We ran DFT-r2SCAN on V6InSi (Pm-3) and found that its unsigned quadrupole coupling constant (QCC) of In is 13.3 MHz, its highest In NQR frequency is 2.20 MHz, its Vzz at the Si nucleus is -0.28 ×10²¹ V/m² and its EFG asymmetry parameter η at the Si site is 0.04.

When ordered RhSn0.5Ge0.5 (Pmmn) is calculated with DFT-r2SCAN, the unsigned quadrupole coupling constant (QCC) of Ge is 26.5 MHz and the highest Ge NQR frequency is 4.31 MHz.